Computed values

| crystal | space group | system | method | result | lab value |
|---|---|---|---|---|---|
| Ca₇Mg₁₆GeF₄₈(010) | C2, #5 | - | r²SCAN | surface energy γ 0.68 J/m^2 | - |
| BaNi₃As₂ | C2/m, #12 | - | r²SCAN | mass density 7.14 g/cc; energy above the convex hull of competing phases 53 meV/atom; atomization energy per atom 4.21 eV per atom; electronic density of states at the Fermi level N(E_F) 0.79 per eV per atom | - |
| BaBe₂O₃ | Fddd, #70 | without spin polarization | r²SCAN | mass density 4.21 g/cc; atomization energy per atom 5.90 eV per atom | - |
| Pt₅Bi₂Sb₄ | P3̄m1, #164 | - | r²SCAN+D4 | net magnetization 0.00 μB/atom | - |
| SrSc₂RuGe | P4/nmm, #129 | - | r²SCAN | surface energy of the most stable facet and termination 0.45 J/m^2; electron work function for the energetically most favorable surface orientation and termination 1.85 eV | - |
| HgBe₇Te₈ | C2, #5 | - | r²SCAN | formation enthalpy -0.41 eV per atom | - |
| phosphorus(III) oxide | P2₁, #4 | - | HSE06+D3 | computed smallest direct gap 1.85 eV; mass density 2.57 g/cc; energy above the convex hull of competing phases 58 meV/atom | P2O3 (monoclinic, P21/m): density 2.136 g/cm³ (293 K) |
| BiCu₂SbS₄(001) | Cm, #8 | - | r²SCAN+D4 | surface energy γ 0.32 J/m^2 | - |